PBE+U run on Li4TiO4 (space group Cmcm), +1% uniaxial strain along [001] (remark: doubtful) finished: directionally averaged hole effective mass (harmonic mean) = 2.071 m₀
DFT-PBE run on PbGe2SiO8 (space group #3) (remark: doubtful) finished: directionally averaged hole effective mass (harmonic mean) = 2.527 m₀